Simulation summary

HSE06 hybrid DFT predicts that H₆K₂Mn (Fm3̄m) has a computed bandgap of 4.32 eV.
BEEF-vdW predicts that orthorhombic perovskite MgTiO3 (Pnma) has a computed bandgap of 2.38 eV. Measurements on MgTiO3 (R-3) find a band gap of 3.7 eV (298 K).
HSE03 predicts that the neutral point defect Hf_Rh in Hf₂RhTi₃ (R3̄m) (24-atom cell) has a DOS near EF (about ±0.4 eV) of 0.990 states/eV per atom.
DFT (PBEsol) predicts that Ag4Zn3 (I4/mmm) has a frequency of the lowest Γ-point optical mode (negative values denote imaginary frequencies) of 66.16 cm^-1.